First-principles data

Sc-Ti-In compound Sc12TiIn3 (P4/mmm, No. 123), neutral interstitial O (O(i)), calculated in a cell of 32 atoms
functional: DFT-LDA
average DOS within approximately ±0.4 eV of the Fermi level: 1.364 states/eV per atom

V-Cr-Al compound V3Cr2Al2 (R-3m, No. 166), neutral Al antisite on the vanadium site (Al(V)) (next to 6 Al, 4 Cr and 4 V), calculated in a cell of 28 atoms
functional: GAM
remark: doubtful
average DOS within approximately ±0.4 eV of the Fermi level: 0.724 states/eV per atom
spin polarisation in the vicinity of the Fermi level: 0.05 %
total spin moment per cell: 6.358 Bohr magnetons
maximum atom-resolved spin moment: 2.063 Bohr magnetons

V-Ir-Al compound V3Ir4Al8 (Pm-3m, No. 221), neutral missing vanadium atom (Va(V)), calculated in a cell of 30 atoms
functional: MS-PBEl
average DOS within approximately ±0.4 eV of the Fermi level: 0.544 states/eV per atom
spin polarisation in the vicinity of the Fermi level: 32.43 %
total spin moment per cell: 11.44 Bohr magnetons
maximum atom-resolved spin moment: 2.024 Bohr magnetons

HfZrV4 (F-43m)
functional: rev-vdW-DF2
average DOS within approximately ±0.4 eV of the Fermi level: 1.853 states/eV per atom

Ba-Ag-Zn compound BaAg2Zn2 (I4/mmm, No. 139), Hg on the Zn site (Hg(Zn)), 1 out of 10
functional: r²SCAN
average DOS within approximately ±0.4 eV of the Fermi level: 0.467 states/eV per atom

palladium gold bismuth antimonide (Pd3AuBi6Sb2) (R-3, No. 148), Zn on the Au site (Zn(Au)), 1 out of 4
functional: GGA-PBEsol
average DOS within approximately ±0.4 eV of the Fermi level: 0.448 states/eV per atom

Pd2NiSn4 (R-3m), Ga substituting for Sn (7-fold site), 1 in 16
functional: MS-PBEl
average DOS within approximately ±0.4 eV of the Fermi level: 0.362 states/eV per atom

ordered In0.5Ga1.5BAs3 (Pm, No. 6)
functional: WC
average DOS within approximately ±0.4 eV of the Fermi level: 0.038 states/eV per atom

Ru-Au-Ga compound Ru5AuGa6 (Immm, No. 71), neutral missing Ru atom (V(Ru)) (site 1 of 3), calculated in a cell of 24 atoms
functional: GGA-PBEsol
average DOS within approximately ±0.4 eV of the Fermi level: 0.471 states/eV per atom

Cu-Al compound Cu4Al3 (R3, No. 146)
functional: SOGGA
average DOS within approximately ±0.4 eV of the Fermi level: 0.282 states/eV per atom

Ba-Pt-Au compound Ba2Pt5Au5 (Pmmm, No. 47), Sr on the Ba site (Sr(Ba)) (next to 6 Au and 12 Pt), 1 out of 4
functional: HSE
average DOS within approximately ±0.4 eV of the Fermi level: 0.320 states/eV per atom

W-Al compound W3Al (Pm-3n, No. 223)
functional: SCAN
average DOS within approximately ±0.4 eV of the Fermi level: 0.386 states/eV per atom

Ta-Mo-Co compound TaMoCo4 (C2/m, No. 12), neutral Co antisite on the Mo site (Co(Mo)), calculated in a cell of 36 atoms
functional: r²SCAN+rVV10
average DOS within approximately ±0.4 eV of the Fermi level: 1.090 states/eV per atom
spin polarisation in the vicinity of the Fermi level: -20.58 %
total spin moment per cell: 46.56 Bohr magnetons
maximum atom-resolved spin moment: 1.886 Bohr magnetons

PdZn3 (I4/mmm), neutral Zn vacancy (site 1 of 2), 36-atom cell
functional: GGA-PBEsol
average DOS within approximately ±0.4 eV of the Fermi level: 0.265 states/eV per atom

uranium nickel arsenide (UNiAs2) (P4/nmm, No. 129)
functional: N12
average DOS within approximately ±0.4 eV of the Fermi level: 1.487 states/eV per atom
maximum atom-resolved spin moment: 1.670 Bohr magnetons

hafnium tantalum carbide (HfTa5C6) (P-3m1, No. 164)
functional: mBEEF
average DOS within approximately ±0.4 eV of the Fermi level: 0.290 states/eV per atom

Sc4 Si1 Te3 (I4/mmm, No. 139), Se on the Te site (Se(Te)) (site 1 of 2), 1 out of 15
functional: MS1
average DOS within approximately ±0.4 eV of the Fermi level: 0.434 states/eV per atom

Ti4CrAlC2 (P-6m2), Mg substituting for Ti (site 1 of 2), 25% Mg
functional: GGA-PBEsol
average DOS within approximately ±0.4 eV of the Fermi level: 0.587 states/eV per atom
spin polarisation in the vicinity of the Fermi level: -0.61 %
total spin moment per cell: 2.174 Bohr magnetons
maximum atom-resolved spin moment: 2.366 Bohr magnetons

Ti-Ni-Cu-Zn compound TiNiCuZn (F-43m, No. 216), Fe on the Cu site (Fe(Cu)), 1 out of 8
functional: GGA-PBEsol
average DOS within approximately ±0.4 eV of the Fermi level: 0.669 states/eV per atom

Ag-Cu compound Ag3Cu4 (R-3m, No. 166), Mg on the Ag site (Mg(Ag)) (next to 12 Ag), doped with 8.33% magnesium
functional: r²SCAN+D3(BJ)-ATM
average DOS within approximately ±0.4 eV of the Fermi level: 0.272 states/eV per atom

Ta4W3Mo4 (C2/m)
functional: GGA-PBEsol
average DOS within approximately ±0.4 eV of the Fermi level: 0.528 states/eV per atom

aluminum selenide (Al5Se8) (F-43m, No. 216)
functional: PBEsol+D3
average DOS within approximately ±0.4 eV of the Fermi level: 0.443 states/eV per atom

Ta-Ru compound TaRu3 (C2/m, No. 12), neutral missing Ta atom (V(Ta)), calculated in a cell of 32 atoms
functional: GGA-PBEsol
average DOS within approximately ±0.4 eV of the Fermi level: 1.128 states/eV per atom

La-Pt-Ni-Al compound LaPtNiAl (R3m, No. 160)
functional: r²SCAN
average DOS within approximately ±0.4 eV of the Fermi level: 0.556 states/eV per atom

ordered SnPtS1.5Se2.5 (P3m1, No. 156)
functional: rVV10
average DOS within approximately ±0.4 eV of the Fermi level: 0.173 states/eV per atom

Al16 Ni15 Si1 (Fm-3m, No. 225)
functional: MS2
average DOS within approximately ±0.4 eV of the Fermi level: 0.365 states/eV per atom

magnesium zirconium arsenide (MgZr2As2) (P4/mbm, No. 127)
functional: DFT-LDA
average DOS within approximately ±0.4 eV of the Fermi level: 0.572 states/eV per atom

zirconium gold nitride (Zr4AuN3) (P63/mmc, No. 194), neutral missing Zr atom (V(Zr)) (6-fold site), calculated in a cell of 48 atoms
functional: r²SCAN
average DOS within approximately ±0.4 eV of the Fermi level: 0.411 states/eV per atom

Ba5Al6 (P-6m2), Ca substituting for Ba (16-fold site), 1 in 15
functional: HSE
average DOS within approximately ±0.4 eV of the Fermi level: 0.566 states/eV per atom

La5CoSn (P4/mmm), Ni substituting for Co, 1 in 4
functional: BEEF-vdW
average DOS within approximately ±0.4 eV of the Fermi level: 1.302 states/eV per atom

scandium cobalt silicide (Sc2Co3Si) (P63/mmc, No. 194)
functional: rev-vdW-DF2
average DOS within approximately ±0.4 eV of the Fermi level: 0.973 states/eV per atom

YSc5Ga2O2 (Amm2)
functional: TASK
average DOS within approximately ±0.4 eV of the Fermi level: 0.605 states/eV per atom